| compound | space group | case | method | remark | result |
|---|---|---|---|---|---|
| CsCl-type CaCd | - | - | PET-OMat-S (machine-learned potential) | without LO-TO splitting | top zone-centre optical mode 139 cm⁻¹ |
| Ag₂O | P3̄m1 | same cell size and shape as Ag₂F | DFT (PBE) | - | incompressibility 52 GPa |